LDA predicts that a two-dimensional crystal of Pt1 S1 Se1 (two monolayers stacked with a 180° twist, selenium above platinum) (remark: doubtful) has a VBM depth below vacuum of 5.94 eV.
r2SCAN predicts that As1 Bi1 Co1 Pd1 (space group Pmm2) has a density of electronic states g(E) within roughly 0.4 eV on either side of the Fermi level of 0.675 states/eV per atom.
WC predicts that ScInGa2O6 (space group P-3m1) (1 + 1 superlattice) has a directionally averaged hole effective mass (harmonic mean) of 2.177 m0.
r²SCAN+rVV10 predicts that a two-dimensional crystal of S2 Zr1 (bilayer, parallel stacking, S over Zr) has a calculated lowest direct bandgap of 1.974 eV.
PBEsol predicts that Zn2SSe (space group P-4m2) has a formation energy of -0.74 eV/atom.
GFN1-xTB (tight binding) predicts that AlGaPAs (space group Pmm2) (1 + 1 superlattice) has a cell volume per atom of 22.2 Å³ per atom.
r2SCAN gives As2 Ga1 In2 Sb1 (space group P3m1) a cell volume per atom of 28.6 Å³ per atom.
r²SCAN+D3(BJ) predicts that a two-dimensional crystal of I2 Pb1 (bilayer, 0° twist, I over deeper-lying I) has an electron affinity χ of 3.68 eV.
LDA predicts that Br3 I3 Mg1 Sn2 (space group P-31m) (2/2 superlattice) (remark: doubtful) has a directionally averaged hole effective mass (harmonic mean) of 0.532 m0.
LDA gives a two-dimensional crystal of Cr2 S2 Se1 a calculated bandgap of 0.00 eV.
MACE-MPA-0 (machine-learned potential) predicts that Al1 Ge1 La2 Pt4 Si2 (space group P4mm) (1/1 superlattice) has a Voigt–Reuss–Hill shear modulus of 33.42 GPa, a Hill Young's modulus EH of 91.23 GPa and a highest zone-center phonon frequency of the computed cell of 290.1 cm^-1.
r2SCAN gives CoPdNi2Ge2Si2 (space group Pmm2) (1 + 1 superlattice) a cell volume per atom of 12.8 Å³ per atom.
MACE-MPA-0 (machine-learned potential) predicts that Al2Ga2N2PAs (space group Pm) (1 + 1 superlattice) has a cell volume per atom of 16.0 Å³ per atom.
SevenNet-l3i5+D3(BJ) (machine-learned potential) predicts that a two-dimensional crystal of ordered GaSe0.5S0.5 (bilayer, parallel stacking, Se over S) has an interlayer binding energy of the bilayer of 0.212 J m-2.
LDA predicts that C1 Mo1 Nb1 Si1 (space group P3m1) has a density of electronic states g(E) within roughly 0.4 eV on either side of the Fermi level of 0.618 states/eV per atom.
r2SCAN gives Al1 Hf6 Sn1 (space group Pm-3) a cell volume per atom of 21.0 Å³ per atom.